{"compound": "alpha2-Ti3Ga", "method": "r2SCAN", "plasma frequency ω_p [eV]": 2.5, "RMS Fermi speed [×10⁶ m/s]": 0.27, "ħω_ln [meV]": 22, "α²F(ω)/ω-weighted RMS phonon energy [meV]": 25, "λ⟨ω²⟩ [meV²]": 170, "energy below which phonons contribute 50% of the EPC constant λ [meV]": 25}
{"compound": "L12 Sc3In", "method": "PBEsol", "ħω_p (majority spin) [eV]": 2.2, "N(E_F) for majority spin [per eV per atom]": 1.07, "electron-phonon coupling strength in the majority-spin channel": 0.66, "majority-spin transport electron-phonon coupling constant": 0.70, "ħω_p (minority spin) [eV]": 2.0, "spin-resolved e-ph coupling parameter λ (minority spin)": 0.18}
{"compound": "ZrTa2N", "space_group": "P4/nmm", "method": "PBEsol with spin–orbit coupling", "a-axis plasma energy [eV]": 4.7, "plasma energy along the c axis [eV]": 3.2}
{"compound": "Zr4SiN2", "space_group": "Cmcm", "method": "r2SCAN", "plasma frequency ω_p [eV]": 2.9, "RMS Fermi speed [×10⁶ m/s]": 0.34, "ħω_ln [meV]": 25, "α²F(ω)/ω-weighted RMS phonon energy [meV]": 33, "λ⟨ω²⟩ [meV²]": 560, "energy below which phonons contribute 50% of the EPC constant λ [meV]": 23}
{"compound": "ScCuGe", "space_group": "P-62m, hexagonal", "method": "r2SCAN", "plasma frequency ω_p [eV]": 1.9, "RMS Fermi speed [×10⁶ m/s]": 0.38, "Fermi-level density of states g(E_F) summed over spin [per eV per atom]": 0.15, "electron-phonon coupling strength": 0.11, "transport electron-phonon coupling constant": 0.12, "λ_tr-weighted median phonon energy [meV]": 20}
{"compound": "high-temperature LaIr2Si2", "method": "r2SCAN", "plasma frequency ω_p [eV]": 4.0, "RMS Fermi speed [×10⁶ m/s]": 0.45, "ħω_ln [meV]": 13, "α²F(ω)/ω-weighted RMS phonon energy [meV]": 20, "λ⟨ω²⟩ [meV²]": 250, "energy below which phonons contribute 50% of the EPC constant λ [meV]": 12}
{"compound": "La2NiSb4", "space_group": "P-4m2, tetragonal", "method": "PBEsol with spin–orbit coupling", "a-axis plasma energy [eV]": 4.0, "plasma energy along the c axis [eV]": 1.3}
{"compound": "SrPd2As2", "space_group": "I4/mmm, tetragonal", "method": "r2SCAN", "a-axis plasma energy [eV]": 4.4, "plasma energy along the c axis [eV]": 5.6}